Calculated properties

| crystal | symmetry | system | functional | remark | result |
|---|---|---|---|---|---|
| half-Heusler TiPtGe | F-43m | (110) surface, 12.5 Å film | GGA-PBEsol | - | mean nearest-neighbour distance 2.520 Å; film thickness (nucleus to nucleus) 10.49 Å; minimum nearest-neighbour distance 2.471 Å |
| In4O3Te3 | P1, No. 1 | - | GGA-PBEsol | doubtful: it relaxed to a cell whose proportions differ from the given one's by over 8% | density of states within about 0.4 eV of the Fermi energy 0.064 states/eV per atom |
| MgZn5S3Se3 | P3m1, No. 156 | neutral selenium monovacancy (site 3 of 3), 36-atom cell | GGA-PBEsol | - | average outward movement of the atoms coordinating the defect site -0.321 Å; largest displacement magnitude among host-lattice atoms 0.649 Å |
| Ge2SiC | P3m1, No. 156 | (11-20) surface plane, 5.4 Å film | PBE+D3(BJ) | - | E_vac − E_F 5.0 eV |